monoclinic hafnium dioxide in P2_1/c, no. 14, point defect N(i), charge -1, at a 3-fold site of O, C1 symmetry, local vibrational mode: the only one, mainly a stretch of O-N | RPBE at r2SCAN's lattice (remark: its lab check passed, but had no case like this; the structure may be metastable in r2SCAN) | harmonic wavenumber: 849 cm-1
amorphous In-Ga-Zn oxide (In:Ga:Zn = 1:1:2), O atom (bonded to 1 In, 1 Ga and 1 Zn; to 1 In, 1 Ga and 2 Zn without the defect; 2.84 Å from the defect) at an O vacancy (charge +2; the missing O was bonded to 1 In and 3 Zn; nearest metals In at 2.1 Å, Zn at 2.3 Å, Zn at 2.5 Å, Zn at 2.8 Å and Ga at 3.4 Å) | LAK on r2SCAN geometries (remark: such values missed their lab check; a learned potential made the glass) | quadrupole coupling C_Q of ¹⁷O: 5.36 MHz
monoclinic (P21/c) ZrO2 with Si on 12.5% of the cation sites, with the dopants filling adjacent cation planes in turn, normal to the polar phase's a axis, stress-free, Zr28Si4O64 cell | HSE06 on r2SCAN+rVV10 geometries (remark: not checked against measurements) | calculated band gap (counting any defect levels): 4.99 eV
elementary step SiI3N(CH3)2* + * → SiI2N(CH3)2* + I* on C54-TiSi2(111) with Si termination | harmonic transition-state theory on RPBE//rev-vdW-DF2 | log10 of the backward rate constant in s⁻¹ (300 °C, per site at unit coverages): 0.0 | log10 of the reaction probability per collision from the gas (300 °C): -14.5
removal of one fluorine atom from an isolated SeOF3 molecule to leave SeOF2 | PBE0-D3(BJ)//ωB97X-D3(BJ) (remark: not checked against measurements) | bond dissociation energy at 0 K: 0.94 eV
amorphous TiO2 film surface with an areal OH density of 4.1/nm², reaction O-H* + HfCp(OMe)3 → O-Hf(C5H5)(OMe)2* + MeOH (HfCp(OMe)3 = (cyclopentadienyl)trimethoxohafnium), in-plane cell area 1.46 nm² | r2SCAN+rVV10 (remark: this method missed its lab check on barriers; one patch of a glass that a learned potential made) | activation barrier (from the adsorbed state): 0.39 eV | transition-state energy (relative to the separated reactants): -2.01 eV
the gas-phase dissociation Sn(OH)3 → Sn(OH)2 + OH | r2SCAN-D4//ωB97X-D3(BJ) (remark: not checked against measurements) | bond dissociation energy at 0 K: 1.88 eV
interstitially incorporated Cu in H-containing amorphous SiOCN (11% H), lowest-energy site per supercell, averaged over supercells | r2SCAN+rVV10 on r2SCAN geometries (remark: not checked against measurements; the glass is a bond-switching model; inside a band) | transition level above valence band (+2/+1): -0.38 eV
titanium segregated at the Cu(111)∥C-terminated 3C-SiC(-1-1-1) coincidence interface, solute coverage 1 atom per 0.72 nm², 13:9 coincidence cell, 13.9° rotation, SiC strained -1.4% and -1.4% | r2SCAN (remark: this method missed its lab check; an idealized interface, with no sites tried inside the SiC; includes a transfer of charge that parted faces wouldn't have) | Rice-Wang change in the work of separation per solute atom (negative if embrittling) (solute on the SiC fracture surface): -1.22 eV | change in the work of separation per area (solute on the SiC fracture surface): -0.27 J/m²
amorphous Al2O3 film surface with an areal OH density of 7.2/nm², reaction [C6H6N]* + AlMe2(OiPr) → Me* + [C6H6N]AlMe(OiPr) (AlMe2(OiPr) = isopropoxodimethylaluminium) at a full inhibitor layer of aniline (bound by aniline + OH* → C6H6N* + H2O; 4.5 per nm²), in-plane cell area 1.11 nm² | rev-vdW-DF2//r2SCAN+rVV10 (remark: not checked against measurements; a higher saddle may lie on the way; an unconfirmed saddle; one patch of a glass that a learned potential made; the slab has a lower form) | transition-state energy (relative to the separated reactants): 2.52 eV | activation barrier (from the adsorbed state): 2.99 eV
beta-MgAgSb in P4/nmm, r2SCAN structure | r2SCAN + spin-orbit coupling + Boltzmann transport with a constant mean free path (remark: not checked against measurements) | transverse orbital magnetoresistance Δρ/ρ (averaged over three axes, with field times mean free path at 100 T nm): 1.9 % | transverse orbital magnetoresistance Δρ/ρ (averaged over three axes, with field times mean free path at 1000 T nm): 83 % | longitudinal orbital magnetoresistance Δρ/ρ (averaged over three axes, with field times mean free path at 100 T nm): 0.17 % | longitudinal orbital magnetoresistance Δρ/ρ (averaged over three axes, with field times mean free path at 1000 T nm): 2.3 %
vacant O site in amorphous Ga–Zn oxide (Ga:Zn = 1:2), E_F at CBM, ½O2 as reference state, 156-atom structure no. 6 | HSE06 (remark: a learned potential made the glass; not checked against measurements) | lowest formation energy plus long-range migration barrier (charge +2): 4.73 eV